Calculated properties

[r2SCAN+rVV10] SiOCH model surface of methylated a-SiO2 (2.8 Si-CH3/nm², 1.4 OH/nm²), tricarbonyl(trimethylenemethane)ruthenium adsorbed on a full inhibitor layer of (tert-butyl)(dimethylamino)dimethylsilane (bound by SiMe2(tBu)(NMe2) + H* → SiC6H15* + C2H7N; 0.7 per nm²), 1.45 nm² cell (remark: one patch of a glass that a learned potential made; the slab may have a lower form): shortest O–H distance between the molecule and the surface (O in the molecule, H in the surface) = 2.60 Å, vertical distance of the precursor's Ru above the undisturbed layer's highest heavy atom = -0.8 Å, net Bader charge on the adsorbed molecule = 0.00 e
[r2SCAN+rVV10] Co native oxide surface model: wurtzite CoO(0001), 5.7 OH/nm², all bridging, tricarbonyl(trimethylenemethane)ruthenium adsorbed on a full inhibitor layer of (dimethylamino)trimethylsilane (bound by SiMe3(NMe2) + H* → SiC3H9* + C2H7N; 2.8 per nm²), less one molecule per cell,, 1.40 nm² cell: shortest O–H distance between the molecule and the surface (O in the molecule, H in the surface) = 2.11 Å, vertical distance of the precursor's Ru above the undisturbed layer's highest heavy atom = 1.0 Å, net Bader charge on the adsorbed molecule = -0.04 e
[r2SCAN+rVV10] a-Si3N4 surface bearing 4.3 NH2 groups and 4.3 NH groups per nm², dicobalt hexacarbonyl tert-butylacetylene adsorbed, 1.16 nm² cell (remark: a lower, reacted state exists; one patch of a glass that a learned potential made; the slab has a lower form): shortest O–H distance between the molecule and the surface (O in the molecule, H in the surface) = 2.30 Å, net Bader charge on the adsorbed molecule = -0.04 e
[r2SCAN+rVV10] θ-TaN(0001) with every next-layer N site taken by NH, Mo(CO)6 adsorbed, 0.89 nm² cell: shortest O–H distance between the molecule and the surface (O in the molecule, H in the surface) = 2.45 Å, net Bader charge on the adsorbed molecule = -0.06 e
[r2SCAN+rVV10] amorphous MoO3 with 4.1 OH/nm² (model of the native oxide on Mo), tricarbonyl(trimethylenemethane)ruthenium adsorbed on a full inhibitor layer of aniline (bound by aniline + OH* → C6H6N* + H2O; 2.7 per nm²), less one molecule per cell,, 1.46 nm² cell (remark: one patch of a glass that a learned potential made): shortest O–H distance between the molecule and the surface (O in the molecule, H in the surface) = 1.98 Å, vertical distance of the precursor's Ru above the undisturbed layer's highest heavy atom = -1.8 Å, net Bader charge on the adsorbed molecule = 0.02 e
[r2SCAN+rVV10] TiN(111) capped by 1 ML O in the next-layer N positions, with one in three O bearing H, tricarbonyl(trimethylenemethane)ruthenium adsorbed on a full inhibitor layer of 3-hexyne (bound by hexyne + H* → C6H11*; 3.1 per nm²), less one molecule per cell,, 1.62 nm² cell: shortest O–H distance between the molecule and the surface (O in the molecule, H in the surface) = 2.45 Å, vertical distance of the precursor's Ru above the undisturbed layer's highest heavy atom = 1.9 Å, net Bader charge on the adsorbed molecule = -0.01 e
[r2SCAN+rVV10] amorphous InGaZnO4 with 6.9 OH per nm², tricarbonyl(2,3-dimethylbutadiene)ruthenium adsorbed, 1.16 nm² cell (remark: one patch of a glass that a learned potential made; the slab has a lower form): shortest O–H distance between the molecule and the surface (O in the molecule, H in the surface) = 2.09 Å, net Bader charge on the adsorbed molecule = 0.01 e
[r2SCAN+rVV10] amorphous Al2O3 with 7.2×10¹⁴ OH/cm², MoO2Cl2 adsorbed on a full inhibitor layer of trimethoxy(phenyl)silane (bound by SiPh(OMe)3 + H* → SiC8H11O2* + CH4O; 1.8 per nm²), 1.11 nm² cell (remark: one patch of a glass that a learned potential made; the slab has a lower form): shortest O–H distance between the molecule and the surface (O in the molecule, H in the surface) = 1.73 Å, shortest Mo–O distance between the molecule and the surface (Mo in the molecule, O in the surface) = 2.22 Å, vertical distance of the precursor's Mo above the undisturbed layer's highest heavy atom = -2.4 Å, net Bader charge on the adsorbed molecule = -0.11 e